At the DFT-r2SCAN level, potassium hexafluoroantimonate(V) in P4_2/mcm shows a mean atomic volume of 16.6 Å³ per atom. According to r2SCAN+rVV10, Cs1 Fe1 O2 in I-42d has a D_calc of 5.09 g/cc and an E_coh of 4.69 eV per atom. According to DFT-HSE06, K2BeF4 in Fd-3m has a calculated minimum vertical gap between the valence and conduction bands of 8.30 eV. According to DFT-HSE06, Au1 Br1 Te2 in Cmcm has a calculated Eg of 0.56 eV. At the DFT-r2SCAN level, Cr1 F6 Mn1 in P-1 shows a net magnetization of 0.00 μB/atom. According to DFT-PBE, La1 Pd1 Te1 in P6_3/mmc has a net magnetization of 0.00 μB/atom. According to r2SCAN+rVV10, rubidium hexaiodopalladate(IV) in Fm-3m has a D_calc of 5.00 g/cc, a ΔE vs. competing phases of -10 meV atom⁻¹ and an E_coh of 2.53 eV per atom. At the DFT-r2SCAN level, Sc3Zr3C2S4 in P-6m2 (remark: the magnetic order is undecided) shows a maximum atomic magnetic moment μ_max of 0.34 μ_B, a volume magnetization μ0M of 0.05 T, an abs((N_↑ − N_↓)/(N_↑ + N_↓)) at EF of 7 % and an energy of the lowest non-ferromagnetic order relative to the ferromagnetic state of 0.4 meV per magnetic atom.